RhPd3Sb2 [C2/m] | DFT-r2SCAN | ΔHf -0.35 eV/atom
monoclinic Cl4InMnRb [P2_1/m] | r2SCAN+U+rVV10 | ΔHf -1.59 eV/atom
Pd2TeO6 [P42/mnm] | DFT-r2SCAN | ΔHf -0.69 eV/atom
SrCu3In3 [Pmmn] | DFT-r2SCAN | ΔHf -0.22 eV/atom
orthorhombic CrNi6V [Pmm2] | DFT-r2SCAN | ΔHf -0.09 eV/atom
tetragonal Ag2LaY [P4/mmm] | DFT-r2SCAN | ΔHf -0.27 eV/atom
HgRuF6 [P-1] | DFT-r2SCAN | ΔHf -1.84 eV/atom
LaIrIn5 [P4/mmm] | DFT-r2SCAN | ΔHf -0.53 eV/atom
Li2CeS3 [C2/c] | DFT-r2SCAN | ΔHf -1.77 eV/atom
monoclinic C18H8Ag3N3O3 [C2/c] | r2SCAN+rVV10 | ΔHf 0.20 eV/atom
tetragonal Al4Cu3La2Zn [P-4m2] | DFT-r2SCAN | ΔHf -0.43 eV/atom
monoclinic Br6RuTl3 [P2_1/c] | r2SCAN+rVV10 | ΔHf -0.71 eV/atom